Computed values

Task: estimate the SCAN result for B2 MnPd in Pm-3m, No. 221 (remark: not the ground state; doubtful).
Answer: mean Fermi velocity 5.502 10⁵ m/s

Q: What does DFT-PBEsol give for Cs2Pd2PtSe4 in Fmmm (-0.75% biaxial strain in the (010) plane)?
A: The volume is 28.1 Å³ per atom.

Task: estimate the LAK result for cubic SrCaPtAu in F-43m, No. 216.
Answer: density of states within about 0.2 eV of the Fermi level 0.488 states/eV per atom and mean Fermi velocity 6.691 10⁵ m/s

Q: What does DFT-PBEsol give for tetragonal In4GeS3 in I4/mmm, No. 139?
A: The volume is 21.6 Å³ per atom.